Computed values

- intermetallic Y2Pt2In3 (C2/m), (100) face, 9.5 Å film: HSE average DOS within approximately ±0.2 eV of the Fermi level 0.492 states/eV per atom
- SrCu3 (R-3m), (11-20) surface, 8.3 Å film: GGA-PBEsol surface energy σ 1.07 J/m^2
- intermetallic La2PtPd2 (Immm), (010) face, 13.3 Å film: HSEsol average DOS within approximately ±0.2 eV of the Fermi level 0.587 states/eV per atom
- cobalt nickel silicide CoNiSi (Pnma): HSE average DOS within approximately ±0.4 eV of the Fermi level 0.529 states/eV per atom
- Ge2Bi2Te5 (R3m), Al_Ge defect (site 2 of 2), 1 in 8: r²SCAN (remark: doubtful: it includes the strain energy of another functional's geometry) substitution energy -0.21 eV
- magnesium gallium sulfide Mg2Ga2S5 (P-3m1), neutral Vac_Ga defect, 36-atom cell: rVV10 cell spin magnetic moment 3 Bohr magnetons, maximum local spin moment 1.266 Bohr magnetons
- sodium lead lithium sulfide Na7PbLi8S8 (Cm), middle pair: r²SCAN E_int of the pair (< 0 for attraction) -0.770 eV
- potassium lithium antimonide KLi2Sb (Pmmn), (010) face, 14.0 Å film: TASK valence band maximum below the vacuum level 2.89 eV
- Nb2Mo4IrAl (Pm), neutral C interstitial, 32-atom cell: r²SCAN average DOS within approximately ±0.4 eV of the Fermi level 0.810 states/eV per atom
- AuCu3Al2 (I41/amd), (001) surface, 5.7 Å film: GGA-PBEsol (remark: doubtful) average DOS within approximately ±0.2 eV of the Fermi level 0.289 states/eV per atom
- intermetallic PuAl4 (Imma): PET-OMat-S (machine-learned potential) (remark: not the ground state) lowest zone-centre optic mode frequency (negative when imaginary) 81.69 cm-1
- La3GeN (C2/m), neutral H_i defect, 30-atom cell, from the pure elements: PET-MAD-S 1.6 (machine-learned potential) formation energy 0.00 eV
- BaSr3TiCoO8 (Amm2): GGA-PBEsol volumetric mass density 5.712 g/cc, mean nearest-neighbor separation 2.095 Å, a-axis lattice constant 5.411 Å, b-axis length 5.398 Å, unit-cell edge length c 12.64 Å, average distance from Sr to its 9 nearest neighbors 2.648 Å
- barium nickel germanide BaNi2Ge (P63/mmc), (10-10) face, 10.7 Å film: GGA-PBEsol surface energy σ 1.34 J/m^2
- intermetallic Ca2YZn3 (P4/mmm), (110) face, 5.0 Å film: GGA-PBEsol average DOS within approximately ±0.2 eV of the Fermi level 0.832 states/eV per atom
- yttrium scandium phosphide YSc5P6 (C2/m), (010) face, 5.6 Å film: GGA-PBEsol average DOS within approximately ±0.2 eV of the Fermi level 0.494 states/eV per atom
- Co5BSi2 (I4/mcm): r²SCAN average DOS within approximately ±0.4 eV of the Fermi level 0.533 states/eV per atom, near-E_F spin polarization -50.02 %, maximum local spin moment 1.459 Bohr magnetons
- K2Cu2Si3C (I4mm): HSE calculated electronic band gap 1.01 eV
- intermetallic Y5Ru2Au (Fmmm), neutral Ar_i defect, 32-atom cell: r²SCAN average DOS within approximately ±0.4 eV of the Fermi level 0.716 states/eV per atom
- intermetallic AgInBi (F-43m), (110) face, 4.8 Å film: GGA-PBEsol (remark: doubtful) average DOS within approximately ±0.2 eV of the Fermi level 0.553 states/eV per atom
- tetragonal SrHfO3 (I4/mcm), Ir_Sr defect, 1 in 6: GGA-PBEsol cell spin magnetic moment 3 Bohr magnetons
- intermetallic NbVAl6 (P4/mmm), neutral Va_Al defect (next to 8 Al, 2 Nb and 2 V), 32-atom cell, from the pure elements: SCAN+rVV10 (remark: doubtful: it includes the strain energy of another functional's geometry) formation energy 2.89 eV
- In4P3As (Pmm2), Sn_As defect, 1 in 4: rev-vdW-DF2 (remark: doubtful: it includes the strain energy of another functional's geometry) substitution energy 1.43 eV
- PdSeI2 (P-1), (010) face, 12.7 Å film: HSE electron affinity χ 5.74 eV
- calcium manganese iron silicide CaMnFeSi2 (I-4m2), (100) face, 3.8 Å film: PBEsol+DMFT largest long-lived d-shell local moment in the paramagnetic state 3.428 Bohr magnetons, maximum equal-time d-shell moment 3.585 Bohr magnetons
- MnS2O6F2 (P-3), sheet, 3 layers: mTASK maximum local spin moment 4.731 Bohr magnetons
- barium gold copper arsenide Ba2AuCuAs2 (P-6m2): PET-MAD-S 1.6 (machine-learned potential) lowest zone-centre optic mode frequency (negative when imaginary) 59.09 cm-1
- La5Ir2O12 (C2/m): HSE (remark: doubtful: a missing or small moment may come from starting with too little spin, or none) average DOS within approximately ±0.4 eV of the Fermi level 0.171 states/eV per atom
- intermetallic SrTl, (110)-oriented film, about 8 Å thick: r²SCAN WF 3.24 eV
- Pd7SnP2Te2 (I4/mmm): LDA average DOS within approximately ±0.4 eV of the Fermi level 0.398 states/eV per atom
- indium gallium aluminum arsenide In2GaAl3As6 (P3m1), neutral As_i defect, 36-atom cell, from the pure elements: LDA (remark: doubtful: it includes the strain energy of another functional's geometry) formation energy 2.46 eV
- calcium manganese indium sulfide CaMnIn4S8 (R3m), Ga_In defect (4-fold site), 1 in 8: GGA-PBEsol (remark: not the ground state) average DOS within approximately ±0.4 eV of the Fermi level 0.150 states/eV per atom, near-E_F spin polarization 64.05 %, cell spin magnetic moment 9.71 Bohr magnetons, maximum local spin moment 4.168 Bohr magnetons